Relaxed structures from a DFT study of Cu on In's site at the P core of the 90° Shockley partial in InP (F-43m)

They can include metastable forms and reference structures, such as a clean host or a free molecule. Learned potentials proposed many of the starting structures, and made any amorphous part.

The defect in the dipole's cell (CuIn287P288, charge -2), relaxed in r2SCAN:
576
Lattice="20.4103 -20.5032 0.021 22.9027 20.5032 -0.0398 0 0 16.707" pbc="T T T"
P 11.416 -10.67 0.021
P 21.14 -7.261 0.002
P 28.307 -7.264 -0.002
In 8.949 -6.366 0.015
In 23.554 -6.397 -0.002
In 30.714 -6.419 0.007
P 30.79 -3.864 0.001
P 8.851 -3.811 0.014
In 3.957 -2.979 0.005
In 18.937 -2.984 -0.004
P 19.371 -0.45 -0.009
In 1.1 0.424 0
In 8.185 0.408 0.033
P 36.874 2.936 -0.009
P 22.077 2.99 -0.011
In 17.378 3.908 -0.006
In 24.499 3.86 -0.016
P 17.439 6.45 0.003
P 24.602 6.418 -0.007
P 31.885 6.352 0.035
In 34.306 7.245 -0.011
In 19.831 7.286 -0.005
In 27.025 7.261 -0.002
P 12.643 9.799 -0.019
P 19.837 9.835 0.003
P 27.053 9.825 -0.007
In 15.03 10.661 0.022
In 22.231 10.695 -0.01
In 29.472 10.682 0.006
P 29.439 13.247 -0.016
P 22.176 13.252 -0.017
In 17.368 14.036 -0.005
In 24.579 14.104 -0.022
P 3.529 -0.441 0.065
In 31.875 3.764 0.097
P 14.98 13.203 0.064
In 33.235 -3.139 0.195
In 14.55 0.596 0.195
P 33.936 -0.636 0.876
In 12.058 0.598 1.46
P 36.003 -0.633 1.736
P 12.755 -3.717 1.927
In 12.672 -6.296 2.029
P 30.051 -0.5 2
In 25.406 0.437 1.984
In 40.838 0.441 2.037
P 11.426 3.04 2.011
In 6.755 3.898 2.03
In 13.788 3.948 2.045
In 9.067 7.288 2.028
In 23.209 17.508 2.046
P 22.837 20.056 2.046
P 17.62 -17.509 2.087
In 20.028 -16.651 2.093
P 19.911 -14.095 2.091
P 27.083 -14.059 2.065
In 15.026 -13.27 2.096
In 22.318 -13.241 2.09
P 15.036 -10.687 2.092
P 22.287 -10.683 2.087
P 29.449 -10.677 2.075
In 31.861 -9.887 2.086
In 10.214 -9.765 2.114
In 17.463 -9.825 2.094
In 24.689 -9.818 2.086
P 31.844 -7.356 2.09
P 17.519 -7.257 2.098
P 24.725 -7.265 2.085
P 10.231 -7.176 2.101
In 19.948 -6.403 2.091
In 27.131 -6.419 2.08
P 27.236 -3.862 2.074
P 5.219 -3.816 2.105
P 20.106 -3.842 2.096
In 36.503 -3.152 2.094
In 22.537 -2.969 2.075
In 29.644 -3.048 2.078
In 7.643 -2.913 2.14
In 15.284 -2.925 2.058
P 15.911 -0.439 2.117
P 22.957 -0.427 2.058
In 4.78 0.431 2.129
In 18.285 0.429 2.107
P 4.391 2.978 2.069
P 18.509 2.987 2.083
P 25.716 2.989 2.061
In 35.536 3.71 2.076
In 28.176 3.812 2.066
In 20.904 3.855 2.083
P 35.506 6.315 2.067
P 21.005 6.412 2.086
P 28.246 6.386 2.08
P 13.839 6.479 2.079
In 30.681 7.232 2.128
In 16.242 7.278 2.091
In 23.407 7.279 2.084
P 16.234 9.821 2.108
P 23.434 9.839 2.082
P 30.706 9.818 2.094
In 18.626 10.668 2.092
In 25.845 10.696 2.081
P 18.575 13.217 2.091
P 25.808 13.259 2.071
In 20.957 14.088 2.074
In 28.224 14.126 2.075
P 20.823 16.643 2.051
In 34.227 -6.527 2.218
P 33.033 2.872 2.243
P 7.236 -0.375 2.251
P 34.15 -3.994 2.39
In 32.37 0.382 2.631
P 12.322 -0.417 3.853
In 28.845 0.418 4.036
In 37.064 0.413 3.981
In 11.646 -2.881 4.087
P 26.453 -0.44 4.13
P 39.557 -0.439 4.055
In 1.129 0.431 4.15
P 14.924 2.976 4.119
P 36.844 2.965 4.148
P 7.876 3.105 4.141
In 39.279 3.831 4.128
In 10.267 3.942 4.111
P 10.257 6.482 4.118
P 24.43 16.648 4.14
In 19.623 17.521 4.133
P 21.226 -17.519 4.18
In 23.626 -16.66 4.182
P 16.273 -14.107 4.179
P 23.507 -14.106 4.178
In 18.693 -13.249 4.178
In 25.903 -13.248 4.171
P 11.42 -10.681 4.194
P 18.677 -10.688 4.177
P 25.856 -10.697 4.174
In 28.256 -9.865 4.169
In 13.833 -9.769 4.171
In 21.092 -9.83 4.176
P 21.143 -7.272 4.174
P 28.252 -7.327 4.174
P 13.861 -7.182 4.15
In 30.67 -6.587 4.188
In 16.313 -6.364 4.182
In 23.551 -6.402 4.171
In 9.029 -6.236 4.192
P 30.639 -4.066 4.169
P 37.691 -3.904 4.205
P 16.436 -3.8 4.189
P 23.693 -3.846 4.166
P 9.065 -3.629 4.198
In 3.93 -2.991 4.183
In 18.907 -2.963 4.177
In 26.106 -2.989 4.16
P 3.536 -0.447 4.173
P 19.369 -0.431 4.235
In 14.72 0.404 4.193
In 21.804 0.435 4.176
P 29.361 2.944 4.183
P 22.092 2.988 4.165
In 17.312 3.84 4.163
In 24.514 3.852 4.154
P 31.88 6.344 4.24
P 17.403 6.399 4.181
P 24.618 6.418 4.164
In 34.308 7.231 4.162
In 12.654 7.296 4.168
In 19.801 7.253 4.173
In 27.04 7.275 4.165
P 12.639 9.831 4.175
P 19.821 9.808 4.177
P 27.08 9.847 4.164
In 15.047 10.625 4.213
In 22.216 10.679 4.17
In 29.502 10.73 4.173
P 22.167 13.236 4.163
P 29.508 13.314 4.157
In 17.384 14.046 4.189
In 24.568 14.092 4.156
In 31.859 3.756 4.33
P 15.017 13.158 4.269
In 8.36 0.587 4.381
In 32.932 -3.132 4.489
P 32.259 -0.637 5.126
In 10.846 0.591 5.65
P 30.182 -0.634 5.951
P 36.119 -0.509 6.134
In 40.808 0.428 6.144
P 11.432 3.039 6.175
In 20.895 3.841 6.249
In 13.823 3.863 6.223
P 13.834 6.418 6.24
In 9.068 7.282 6.221
P 25.799 13.241 6.242
In 20.959 14.095 6.25
In 28.213 14.104 6.239
P 20.822 16.654 6.229
In 23.209 17.52 6.227
P 22.845 20.072 6.192
P 17.596 -17.519 6.261
In 20.012 -16.664 6.266
P 19.901 -14.104 6.269
P 27.083 -14.065 6.274
In 22.31 -13.25 6.268
In 15.067 -13.227 6.268
P 15.052 -10.657 6.255
P 22.279 -10.692 6.267
P 29.451 -10.678 6.261
In 31.856 -9.865 6.291
In 10.216 -9.768 6.28
In 17.479 -9.815 6.263
In 24.68 -9.826 6.26
P 17.531 -7.255 6.256
P 24.711 -7.274 6.263
P 31.843 -7.332 6.305
P 10.231 -7.179 6.277
In 19.957 -6.403 6.261
In 27.119 -6.447 6.269
In 12.671 -6.298 6.263
P 27.198 -3.894 6.262
P 5.199 -3.845 6.261
P 20.111 -3.847 6.255
P 12.743 -3.714 6.269
In 29.603 -3.135 6.258
In 36.49 -3.063 6.287
In 22.54 -2.978 6.26
In 7.61 -2.92 6.263
In 15.253 -2.91 6.3
P 6.99 -0.432 6.315
P 22.963 -0.438 6.263
In 4.621 0.424 6.296
In 18.128 0.435 6.308
In 25.377 0.453 6.253
P 4.381 2.983 6.257
P 18.486 2.982 6.255
P 25.697 3.002 6.255
In 28.142 3.845 6.251
In 35.631 3.831 6.28
In 6.756 3.889 6.256
P 21 6.402 6.258
P 28.236 6.41 6.263
P 35.554 6.399 6.254
In 16.226 7.261 6.274
In 23.405 7.266 6.251
In 30.669 7.258 6.306
P 16.231 9.808 6.308
P 23.431 9.827 6.255
P 30.701 9.837 6.269
In 18.625 10.653 6.267
In 25.842 10.68 6.252
P 18.583 13.202 6.27
In 34.237 -6.516 6.38
P 15.664 -0.373 6.416
P 33.216 2.927 6.43
P 34.17 -3.979 6.508
In 33.837 0.441 6.849
P 10.575 -0.434 8.028
In 29.166 0.414 8.219
In 37.347 0.39 8.175
In 25.895 -13.199 8.347
P 25.875 -10.652 8.35
In 28.282 -9.812 8.349
P 13.895 -7.229 8.327
In 16.336 -6.394 8.349
P 16.488 -3.84 8.345
P 23.706 -3.837 8.35
In 11.27 -2.902 8.259
P 39.742 -0.455 8.277
P 19.371 -0.45 8.345
P 26.66 -0.435 8.264
In 21.78 0.439 8.332
P 36.872 2.932 8.35
P 7.934 2.983 8.322
P 22.077 2.99 8.343
P 29.402 2.967 8.315
P 15.004 3.108 8.335
In 39.28 3.846 8.324
In 10.294 3.899 8.275
In 17.379 3.907 8.349
In 24.498 3.86 8.343
P 10.256 6.444 8.301
P 24.601 6.419 8.347
In 34.305 7.247 8.348
In 12.657 7.261 8.327
In 19.831 7.286 8.35
P 12.645 9.798 8.344
P 27.053 9.825 8.347
In 22.231 10.695 8.344
P 29.438 13.247 8.337
P 22.177 13.252 8.339
In 24.58 14.104 8.332
P 24.45 16.661 8.314
In 19.611 17.488 8.328
P 21.215 -17.522 8.356
In 23.612 -16.658 8.361
P 16.278 -14.094 8.361
P 23.511 -14.099 8.356
In 18.697 -13.24 8.36
P 11.416 -10.668 8.374
P 18.675 -10.677 8.357
In 13.842 -9.8 8.351
In 21.092 -9.822 8.356
P 21.139 -7.262 8.355
P 28.306 -7.263 8.358
In 8.949 -6.366 8.368
In 23.553 -6.397 8.354
In 30.712 -6.419 8.394
P 30.787 -3.862 8.378
P 37.67 -3.924 8.373
P 8.851 -3.81 8.367
In 3.958 -2.979 8.358
In 18.937 -2.984 8.35
In 26.125 -2.965 8.355
P 3.529 -0.44 8.418
In 1.101 0.425 8.354
In 8.185 0.409 8.387
P 17.439 6.45 8.36
P 31.885 6.352 8.391
In 27.024 7.261 8.354
P 19.837 9.835 8.358
In 15.031 10.664 8.399
In 29.472 10.683 8.359
In 17.368 14.036 8.351
In 14.549 0.596 8.549
In 31.883 3.762 8.48
P 14.98 13.206 8.475
In 33.213 -3.142 8.738
P 33.931 -0.62 9.27
In 12.058 0.598 9.814
P 36.009 -0.654 10.09
P 12.755 -3.717 10.281
P 17.619 -17.509 10.442
In 20.027 -16.651 10.447
P 19.911 -14.095 10.445
P 27.085 -14.058 10.419
In 22.318 -13.241 10.444
P 15.037 -10.686 10.446
P 22.286 -10.685 10.441
P 29.454 -10.674 10.431
In 31.863 -9.865 10.445
In 17.464 -9.824 10.447
In 24.688 -9.82 10.443
P 24.721 -7.268 10.439
In 19.948 -6.403 10.445
In 27.126 -6.419 10.446
In 12.673 -6.296 10.382
P 27.247 -3.869 10.433
P 20.105 -3.842 10.45
In 22.537 -2.969 10.434
In 15.284 -2.925 10.412
P 30.086 -0.534 10.365
P 22.961 -0.428 10.413
In 25.413 0.435 10.352
In 40.836 0.441 10.395
P 4.391 2.978 10.423
P 11.426 3.04 10.365
P 18.509 2.986 10.437
P 25.717 2.989 10.417
In 35.523 3.711 10.436
In 28.179 3.811 10.431
In 6.755 3.9 10.384
In 13.788 3.948 10.399
In 20.904 3.855 10.437
P 35.509 6.318 10.421
P 21.005 6.412 10.44
P 28.247 6.386 10.435
P 13.84 6.479 10.435
In 9.068 7.293 10.383
In 16.242 7.279 10.448
In 23.407 7.279 10.438
P 23.434 9.84 10.436
P 30.706 9.82 10.447
In 18.626 10.673 10.448
In 25.845 10.697 10.435
P 18.572 13.22 10.45
P 25.809 13.259 10.425
In 20.954 14.087 10.43
In 28.224 14.127 10.429
P 20.83 16.642 10.412
In 23.213 17.509 10.402
P 22.836 20.057 10.398
In 15.026 -13.269 10.451
In 10.214 -9.764 10.468
P 17.519 -7.256 10.452
P 31.85 -7.342 10.461
P 10.231 -7.175 10.455
P 5.22 -3.815 10.459
In 36.396 -3.206 10.476
In 29.677 -3.092 10.526
In 7.643 -2.913 10.493
P 15.911 -0.439 10.47
In 4.78 0.431 10.483
In 18.286 0.428 10.461
In 30.681 7.234 10.483
P 16.236 9.82 10.475
In 34.201 -6.396 10.604
P 7.236 -0.375 10.605
P 33.042 2.845 10.601
P 34.038 -3.9 10.971
In 32.398 0.327 11.116
P 12.322 -0.417 12.207
In 37.051 0.404 12.331
In 11.645 -2.881 12.441
P 39.553 -0.438 12.407
In 28.881 0.393 12.398
P 21.226 -17.519 12.533
In 23.625 -16.659 12.536
P 16.274 -14.108 12.532
P 23.508 -14.105 12.532
In 18.692 -13.25 12.532
In 25.904 -13.244 12.525
P 11.421 -10.68 12.547
P 18.677 -10.688 12.53
P 25.862 -10.695 12.527
In 28.262 -9.851 12.522
In 13.833 -9.768 12.525
In 21.092 -9.831 12.529
P 21.142 -7.272 12.528
P 28.266 -7.318 12.527
P 13.861 -7.182 12.504
In 30.665 -6.482 12.538
In 16.313 -6.364 12.536
In 23.551 -6.402 12.525
In 9.029 -6.236 12.546
P 30.87 -4.002 12.52
P 16.436 -3.8 12.543
P 23.696 -3.847 12.521
In 3.932 -2.99 12.537
In 18.907 -2.964 12.532
In 26.115 -2.998 12.518
P 3.535 -0.447 12.527
P 26.473 -0.448 12.486
In 1.127 0.431 12.504
In 14.719 0.404 12.546
In 21.805 0.434 12.53
P 29.369 2.934 12.536
P 14.924 2.976 12.473
P 22.093 2.988 12.519
P 36.843 2.962 12.498
P 7.876 3.106 12.494
In 17.313 3.838 12.516
In 39.274 3.829 12.482
In 10.267 3.944 12.464
In 24.515 3.851 12.509
P 17.405 6.396 12.534
P 24.619 6.417 12.518
P 10.257 6.483 12.472
In 34.308 7.231 12.515
In 12.653 7.303 12.522
In 19.801 7.255 12.526
In 27.041 7.275 12.519
P 12.638 9.834 12.528
P 19.822 9.809 12.531
P 27.08 9.848 12.518
In 22.216 10.679 12.524
In 29.502 10.731 12.527
P 22.167 13.236 12.517
P 29.508 13.315 12.511
In 17.364 14.055 12.544
In 24.567 14.093 12.51
P 24.432 16.649 12.495
In 19.607 17.521 12.484
P 37.684 -3.901 12.557
P 9.065 -3.629 12.552
P 19.37 -0.432 12.588
P 31.881 6.345 12.591
In 15.037 10.657 12.566
P 14.997 13.183 12.622
In 8.359 0.588 12.734
In 31.866 3.754 12.672
Cu 32.892 -3.066 12.859
P 32.312 -0.874 13.472
In 10.846 0.591 14.003
P 30.223 -0.66 14.3
In 29.654 -3.171 14.523
P 36.127 -0.507 14.491
In 40.803 0.425 14.495
P 11.432 3.039 14.528
P 22.842 20.073 14.546
P 17.595 -17.52 14.613
In 20.01 -16.665 14.619
P 19.901 -14.105 14.622
P 27.084 -14.064 14.627
In 22.31 -13.251 14.62
In 15.064 -13.229 14.62
P 15.051 -10.658 14.609
P 22.279 -10.693 14.62
P 29.455 -10.674 14.612
In 10.217 -9.768 14.634
In 17.478 -9.816 14.616
In 24.68 -9.827 14.611
In 31.856 -9.841 14.637
P 17.531 -7.255 14.609
P 24.711 -7.276 14.616
P 31.847 -7.317 14.636
P 10.231 -7.179 14.631
In 19.957 -6.403 14.615
In 27.118 -6.443 14.611
In 12.671 -6.298 14.616
P 27.226 -3.898 14.609
P 34.049 -3.88 14.638
P 5.199 -3.845 14.616
P 20.112 -3.847 14.609
P 12.743 -3.714 14.622
In 36.399 -3.085 14.606
In 22.541 -2.978 14.611
In 7.61 -2.92 14.617
P 22.966 -0.439 14.615
In 4.62 0.425 14.65
In 25.383 0.448 14.598
P 4.381 2.983 14.61
P 18.486 2.981 14.609
P 25.7 2.999 14.607
In 20.895 3.841 14.602
In 28.147 3.841 14.595
In 35.622 3.821 14.627
In 6.756 3.891 14.61
In 13.822 3.864 14.575
P 13.834 6.418 14.591
P 21 6.402 14.611
P 28.237 6.408 14.615
P 35.553 6.393 14.605
In 9.069 7.287 14.573
In 16.226 7.262 14.623
In 23.405 7.266 14.604
P 16.231 9.807 14.647
P 23.431 9.827 14.609
P 30.702 9.837 14.622
In 18.624 10.657 14.619
In 25.842 10.681 14.605
P 18.58 13.203 14.619
P 25.799 13.242 14.596
In 20.954 14.096 14.601
In 28.213 14.104 14.593
P 20.823 16.654 14.576
In 23.208 17.52 14.58
In 34.214 -6.394 14.707
In 15.252 -2.91 14.653
P 6.99 -0.432 14.668
In 18.127 0.435 14.661
In 30.669 7.258 14.655
P 15.664 -0.374 14.77
P 33.211 2.913 14.771
In 33.797 0.396 15.103
P 10.575 -0.434 16.381
In 29.176 0.402 16.5
In 37.346 0.396 16.512
In 11.27 -2.902 16.613
P 39.74 -0.455 16.633
P 26.663 -0.435 16.615
In 10.294 3.899 16.628
P 21.215 -17.522 16.709
In 23.611 -16.658 16.714
P 16.278 -14.092 16.713
P 23.51 -14.099 16.709
In 18.697 -13.239 16.712
In 25.895 -13.199 16.699
P 18.676 -10.676 16.71
P 25.875 -10.652 16.702
In 13.842 -9.801 16.704
In 21.092 -9.822 16.708
In 28.282 -9.811 16.696
P 13.895 -7.229 16.681
In 16.336 -6.395 16.703
P 37.662 -3.926 16.684
P 16.488 -3.84 16.698
P 23.71 -3.837 16.7
In 26.13 -2.965 16.681
In 21.779 0.439 16.681
P 7.934 2.983 16.675
P 29.399 2.96 16.663
P 15.003 3.108 16.687
In 39.281 3.848 16.676
P 10.255 6.444 16.653
In 12.656 7.262 16.677
P 24.449 16.661 16.667
In 19.605 17.487 16.666
